When an ultrathin sheet of ordered Hf$_{0.75}$Zr$_{0.25}$SnTe$_{4}$ is calculated with PET-OMat-S (machine-learned potential), the mixing energy relative to isostructural ZrSnTe$_{4}$ and HfSnTe$_{4}$ sheets is -0.095 meV atom⁻¹. We ran GGA-PBEsol on a sheet of HfZrSn2Te8 (remark: doubtful: it includes the strain energy of another functional's geometry) and found that its mixing energy relative to isostructural ZrSnTe$_{4}$ and HfSnTe$_{4}$ sheets is 0.040 meV atom⁻¹.